First-principles data

Compound, Space group, Functional, Bandwidth of hyperbolic dispersion [eV], Average imaginary part of the interband relative permittivity (800–2500 nm)
orthorhombic Y₂RhCuAl₄, Amm2, r2SCAN meta-GGA, 0.00, 30